{"compound": "Pd14CuGe", "space_group": "Amm2", "method": "r²SCAN", "magnetisation [T]": 0.13, "spin polarisation at Fermi level [%]": -39}
{"compound": "CuCo₃Sn₂S₈", "space_group": "Imm2, no. 44", "method": "r²SCAN", "magnetisation [T]": 0.094, "spin polarisation at Fermi level [%]": -100}
{"compound": "CsPtF₆", "space_group": "R-3m, no. 166", "method": "r²SCAN", "magnetisation [T]": 0.078, "spin polarisation at Fermi level [%]": -100}
{"compound": "LiNpCl₅", "space_group": "C2/c, no. 15", "method": "r2SCAN+U", "magnetisation [T]": 0.16}
{"compound": "BaLa₄Mn₅O₁₅", "space_group": "C2/m, no. 12", "method": "r2SCAN+U", "magnetisation [T]": 0.74, "spin polarisation at Fermi level [%]": 100}
{"compound": "Ba3UHf2O9", "space_group": "P-3m1", "method": "r2SCAN+U", "magnetisation [T]": 0.10}
{"compound": "HfMnCo", "space_group": "Imma, no. 74", "method": "r²SCAN", "magnetisation [T]": 0.94, "spin polarisation at Fermi level [%]": -20}
{"compound": "PuNi3-type ThFe₃", "space_group": "R-3m, no. 166", "measured": "saturation moment per atom = 1.03 μB (PuNi3 type, 0 K)", "method": "r²SCAN", "magnetisation [T]": 1.16, "spin polarisation at Fermi level [%]": -45}
{"compound": "HfNbV₄", "space_group": "F-43m, no. 216", "method": "r²SCAN", "magnetisation [T]": 0.23, "spin polarisation at Fermi level [%]": -40}
{"compound": "TiNbC", "space_group": "P3m1", "method": "r²SCAN", "magnetisation [T]": 0.19, "spin polarisation at Fermi level [%]": -43}
{"compound": "Fe₃CoNi₂", "space_group": "Cmmm, no. 65", "method": "r²SCAN", "magnetisation [T]": 2.06, "spin polarisation at Fermi level [%]": -64}
{"compound": "La2Co2Te", "space_group": "P63/mmc", "method": "r²SCAN", "magnetisation [T]": 0.21, "spin polarisation at Fermi level [%]": 26}
{"compound": "Mn3FeSi4", "space_group": "R3", "method": "r²SCAN", "magnetisation [T]": 0.91, "spin polarisation at Fermi level [%]": -53}
{"compound": "NaCeP₂S₆", "space_group": "P-1, no. 2", "method": "r²SCAN", "magnetisation [T]": 0.049}
{"compound": "CsV₂I₈", "space_group": "P-1, no. 2", "method": "r2SCAN+U+rVV10", "magnetisation [T]": 0.075, "spin polarisation at Fermi level [%]": 100}
{"compound": "CrBr3", "space_group": "R-3", "measured": "saturation magnetisation = 0.34 T (extrapolated to 0 K)", "method": "r2SCAN+U+rVV10", "magnetisation [T]": 0.33}